First-principles data

surface-hydroxylated m-HfO₂(1̄11) (2.3 OH_t and 2.3 OH_br per nm²), N atom (in C9H16HfN2; bonded to 2 C and Hf, and to Hf of the surface; N-C 1.38 to 1.47 Å, N-Hf 2.30 Å, N-surface Hf 2.37 Å) of the adsorbed product of the step O-Hf(C5H5)(NMe2)2* + O → O-Hf(C5H5)(NMe2)(NMeCH2)* + OH (earlier: HfCp(NMe2)3 binds at O-H and loses NMe2 as HNMe2), θ = 0.76 nm⁻²; PBEsol ΔSCF on r2SCAN+rVV10 geometries (remark: its lab check passed, but had no case like this; the product may have lower forms); binding energy Eb of the nitrogen 1s level with respect to the vacuum level of the surface without adsorbates (calibrated to one measured line) 403.75 eV
Zn at the coincidence interface of Mo(110) with O-terminated α-quartz SiO2(0001), most stable interstitial site, one solute atom per 1.19 nm², matched at 17:6 surface cells, rotated by 4.7°, SiO2 strained by -0.9% and -4.3%; r²SCAN (remark: not checked against measurements; an idealized interface, with no sites tried inside the SiO2; the partner has distorted); E_seg relative to a substitutional site in bulk Mo (negative if bound) -1.02 eV
beta-Ga2O3 [C2/m], Ti on Ga's site next to interstitial O, charge 0, spin 1/2, on the Ga site with 6 O at a mean 2.00 Å, about C1 symmetry, nucleus: O with 3 Ga at 1.84 to 1.93 Å, 2.24 Å from the atom with the most spin; r2SCAN on HSE06 geometries (remark: this charge is never the stable one; in a test radical the isotropic part was over 25% off the all-electron value); isotropic ¹⁷O hyperfine constant A_iso -35.7 MHz; anisotropic ¹⁷O hyperfine coupling constant b (A∥ = a + 2b) -18.9 MHz
Al(CH₃)₂Cl* + NiCl₂* → Al(CH₃)₂Cl₂* + NiCl* step on the (100) surface of NiAl with Al termination; optB88-vdW//rev-vdW-DF2 (remark: the same calculation in rev-vdW-DF2 missed its lab check; only an estimate, as no saddle converged; further bonds break past the saddle); activation energy relative to the separately adsorbed reactants 0.29 eV
Si(100)-(2×1):F with F–Si–Si–F dimers, C atom (in CO2; bonded to 2 O, and to Si of the surface) of reacted CO2 (inserted into a surface Si-Si bond), θ = 0.85 nm⁻²; r2SCAN on r2SCAN+rVV10 geometries (remark: other products may be lower); ground-state Bader charge of C 1.00 e
pristine cobalt (0001) substrate, Cl atom (in Cl3OW; bonded to W, and to Co of the surface) of reacted WOCl4 (split into Cl3OW (on Co) and Cl (on Co)), θ = 1.19 nm⁻²; PBEsol ΔSCF on r2SCAN+rVV10 geometries (remark: not checked against measurements; other products may be lower); ΔBE(Cl 2p3/2) vs. Cl bonded to W in WOCl₄(g) (adsorbate-free surface work function Φ added) -2.01 eV
(101) surface of α-cristobalite SiO₂ with a single-silanol density of 4.9 nm⁻², C atom (in C7H9MgO3; bonded to 2 H and 2 C) of the adsorbed product of the step O-Mg(EtCp)* + O3 → O-Mg(EtCpO3)* (earlier: Mg(EtCp)2 binds at O-H and loses EtCp as EtCpH), θ = 0.61 nm⁻²; r2SCAN on r2SCAN+rVV10 geometries (remark: the product may have lower forms); ground-state Bader charge of C -0.01 e; C Bader charge (core-hole state, incl. hole charge) -1.12 e; number of electrons gained by the adsorbate on core-hole formation from Bader analysis, which overestimates the charge transfer 0.06
β-Si3N4 [P63/m], P on Si's site next to Ti on Si's site, charge +1, atom: Ti with 4 N at 1.86 to 1.94 Å, part of the defect; HSE06 ΔSCF on r2SCAN geometries (remark: such values missed their lab check, which had only other elements); Ti 2p binding energy minus that of titanium substituting for silicon in charge state 0 0.66 eV
zircon (ZrSiO₄), point defect Ta_Zr; DD-RSH-CAM (remark: spin-orbit coupling matters here, and is left out; less sure for a partly filled d or f shell; the carriers may be the host's own; a charge may not be stable; this method missed its lab check); ε(0/-1) − Ev 7.17 eV; Ec − ε(0/-1) 0.83 eV
amorphous oxide of In and Ga in the atomic ratio 3:1, In atom (bonded to 6 O; to 7 O without the defect; 2.53 Å from the defect) at an O vacancy (charge 0; the missing O was bonded to 2 In and 2 Ga; nearest metals Ga at 1.5 Å, Ga at 1.7 Å, In at 2.5 Å, In at 2.7 Å and In at 3.6 Å); HSE06 on r2SCAN geometries (remark: such values missed their lab check, which had only other elements; a learned potential made the glass); ¹¹⁵In nuclear quadrupole coupling constant (C_Q) 234 MHz
non-crystalline sp² BN, reaction B-N + HBr → B-Br + H-N of one molecule with one B-N bond, for one representative 1.44 Å B–N bond, attacked B coordinated by 3 N, leaving N by 3 B, at 110° and 119° to the breaking bond; r2SCAN+rVV10 (remark: not checked against measurements; the glass is a bond-switching model); insertion energy of the intact molecule from the gas phase to a site beside the bond in the empty glass 0.48 eV
Ag [Fm3̄m, no. 225], pure shear stress on the (111) plane in the [11̄0] direction; r²SCAN; shortest interatomic distance d(Ag–Ag) at the highest stress for pairs that were neighbours before straining 2.83 angstrom; longest Ag–Ag bond length at peak stress (bonds as defined in the unstrained crystal) 3.08 angstrom